Calculated properties

the trigonal ordered In₀.₅Ga₀.₅As (112̄0) surface (No. 156) (6.2 Å thick) was studied in PBEsol, where its E_surf equals 0.5 J m-2.